Simulation summary

compound  space group  system  functional  remark  result
cubic V3Si  -  uniaxial strain ε = +1% along [110]  HSE06  doubtful: the average over energy may be far from the value at the Fermi level itself, and can even change the other way  density of states N(E) averaged over approximately E_F ± 0.2 eV 0.878 states/eV per atom
MgPb3S4  R-3m  -  LAK  -  computed E_gap 1.0 eV
trigonal ordered In1.5Al0.5NAs  P3m1, trigonal  -  PBEsol  doubtful: the cell is unstable against strain in DFT  incompressibility 79 GPa
orthorhombic Hf3NbC3N  Amm2, orthorhombic  -  r²SCAN  -  crystallographic density D_x 11.84 g/cm3; average nearest-neighbor distance 2.255 Å; lattice parameter a 3.221 Å; lattice parameter b 6.451 Å; lattice constant c 9.161 Å; average distance from the Nb site to its 6 nearest neighbors 2.268 Å
tetragonal Co2PdFe4  I4mm, tetragonal  -1.6% isotropic strain within the (110) plane  MACE-MPA-0 (machine-learned potential)  -  average volume per atom 12 Å^3/atom
Hf2Co2SiGe3  Amm2  -  PET-OMat-S (machine-learned potential)  -  lowest ω_opt(Γ) (< 0 if imaginary) 59.03 1/cm
triclinic ordered Na0.25Li0.75O  P1, triclinic  Cm ordering  PBEsol  doubtful: the cells may differ in a second way, such as a distortion that only some of them made, so their differences needn't come from the stated change  average volume per atom 10 Å^3/atom
rhombohedral RbK2Cu3P2  R-3m, rhombohedral  -  r²SCAN  -  harmonic average of the effective mass of holes over crystal directions 0.839 m₀; VRH shear modulus G 14.99 GPa; VRH Young's modulus 38.45 GPa; elastic stiffness constant C11 48.04 GPa; elastic stiffness constant C12 14.20 GPa
trigonal RaHg2P2  P-3m1, trigonal  -  PBEsol  -  ΔH_f -0.4 eV per atom
tetragonal MgHg2WN4  I-42m, tetragonal  -  r²SCAN  -  crystallographic density D_x 9.209 g/cm3; average nearest-neighbor distance 2.015 Å; lattice parameter a 4.860 Å; lattice constant c 10.16 Å; average distance from the Hg site to its 4 nearest neighbors 2.305 Å
Ga4Al3SbAs6  R3m  -  SevenNet-l3i5+D3(BJ) (machine-learned potential)  -  incompressibility 64 GPa
tetragonal V5CoSi2  P-4m2, tetragonal  -  TM  -  density of states N(E) averaged over approximately E_F ± 0.2 eV 0.759 states/eV per atom
CaPd2SiP  I4mm  +0.5% uniaxial strain along [100]  r²SCAN  -  density of states N(E) averaged over approximately E_F ± 0.2 eV 0.413 states/eV per atom; E(ε) − E(0) 0.162 meV per atom; uniaxial stress (+ tensile, − compressive) 0.683 GPa
tetragonal ScPb2TaO6  P4/mcc, tetragonal  -  AM05  -  harmonic average of the effective mass of holes over crystal directions 0.541 m₀
KNCO  R3m  -  HSE06  without LO-TO splitting  highest optical phonon frequency at Γ 2269 1/cm
trigonal SnGeSi  P-3m1, trigonal  -  PBEsol  -  density of states N(E) averaged over approximately E_F ± 0.2 eV 0.228 states/eV per atom